Computed values

Q: What does r2SCAN+rVV10 give for trigonal TlErMgBr6 (space group P-31c)?
A: The ΔHf is -1.7 eV per atom.

Q: What does r2SCAN meta-GGA give for orthorhombic MgAu3Sn (space group Pmmn)?
A: The ΔHf is -0.3 eV per atom.

Task: estimate the r2SCAN meta-GGA result for tetragonal HfGa (space group I4_1/amd).
Answer: ΔHf -0.6 eV per atom

Task: estimate the r2SCAN+rVV10 result for trigonal RbPbTbCl6 (space group P-31c).
Answer: ΔHf -2.2 eV per atom

Task: estimate the r2SCAN+rVV10 result for rhombohedral Tl2AuSnI6 (space group R3).
Answer: ΔHf -0.4 eV per atom

Task: estimate the r2SCAN meta-GGA result for tetragonal HfFe4Al8 (space group I4/mmm).
Answer: ΔHf -0.4 eV per atom

Q: What does r2SCAN meta-GGA give for orthorhombic Bi2MoO6 (space group Pbca)?
A: The ΔHf is -1.7 eV per atom.

Q: What does r2SCAN meta-GGA give for BaPtAl2 (space group R-3m)?
A: The ΔHf is -0.8 eV per atom.

Q: What does r2SCAN meta-GGA give for cubic FrTlF3 (space group Fm-3m)?
A: The ΔHf is -2.4 eV per atom.

Q: What does r2SCAN meta-GGA give for tetragonal PtCuAg (space group I4mm)?
A: The ΔHf is 0.0 eV per atom.

Q: What does r2SCAN+rVV10 give for C4H10AuO2PSe2 (space group Iba2)?
A: The ΔHf is -0.4 eV per atom.

Task: estimate the r2SCAN meta-GGA result for orthorhombic PrMgNi4H4 (space group Pmn2_1).
Answer: ΔHf -0.3 eV per atom

Task: estimate the r2SCAN meta-GGA result for monoclinic MgWTe3O12 (space group P2).
Answer: ΔHf -1.5 eV per atom

Q: What does r2SCAN+rVV10 give for monoclinic CsInP2S7 (space group C2)?
A: The ΔHf is -0.7 eV per atom.

Task: estimate the r2SCAN+U result for monoclinic K2PuI4Cl2 (space group C2/m).
Answer: ΔHf -1.6 eV per atom

Task: estimate the r2SCAN meta-GGA result for tetragonal PtZnGa (space group P4_2/mmc).
Answer: ΔHf -0.5 eV per atom

Task: estimate the r2SCAN meta-GGA result for tetragonal Nb2WMn (space group P4/mmm).
Answer: ΔHf 0.0 eV per atom

Q: What does r2SCAN+rVV10 give for triclinic C14H16O4 (space group P-1)?
A: The ΔHf is -0.3 eV per atom.

Task: estimate the r2SCAN meta-GGA result for Hf3Mn4Ge4 (space group Immm).
Answer: ΔHf -0.5 eV per atom

Q: What does r2SCAN meta-GGA give for tetragonal MgMnPd6 (space group I4mm)?
A: The ΔHf is -0.4 eV per atom.

Task: estimate the r2SCAN meta-GGA result for orthorhombic MgPdSn2 (space group Cmcm).
Answer: ΔHf -0.3 eV per atom

Q: What does r2SCAN meta-GGA give for orthorhombic Y7PtS5 (space group Cmcm)?
A: The ΔHf is -2.0 eV per atom.

Task: estimate the r2SCAN+rVV10 result for C6H18CaN2O7 (space group C2/c).
Answer: ΔHf -0.8 eV per atom

Task: estimate the r2SCAN+rVV10 result for tetragonal Cu2ZnNiTe4 (space group I-42m).
Answer: ΔHf -0.1 eV per atom